DFT results

crystal	symmetry	case	theory	principal ¹⁷O hyperfine value (smallest in size) [MHz]	principal ¹⁷O hyperfine value (middle in size) [MHz]	principal ¹⁷O hyperfine value (largest in size) [MHz]	core-polarization part of the isotropic ¹⁷O hyperfine coupling [MHz]
alpha-Al<sub>2</sub>O<sub>3</sub>	R-3c, #167	Rh interstitial, charge 0, spin 1/2, about C1 symmetry, nucleus: O with 3 Al at 1.82 to 1.93 Å and 1 Rh at 2.03 Å, 2.03 Å from the atom with the most spin	HSE	-20.8	-21.7	-50.7	6.78
monoclinic O<sub>2</sub>Zr	P2<sub>1</sub>/c, #14	Mo replacing Zr, charge 0, spin 1, about C1 symmetry, nucleus: O with 1 Mo at 2.02 Å and 2 Zr at 2.07 to 2.17 Å, 2.02 Å from the atom with the most spin	HSE	-0.45	2.56	-6.39	1.47
monoclinic HfO2	P21/c	C on O's site next to Y on Hf's site, charge 0, spin 1/2, on the O site with 3 Hf at a mean 2.08 Å, about C1 symmetry, nucleus: O with 3 Hf at 2.06 to 2.09 Å, 2.76 Å from the atom with the most spin	HSE	-8.33	-8.41	-22.0	3.51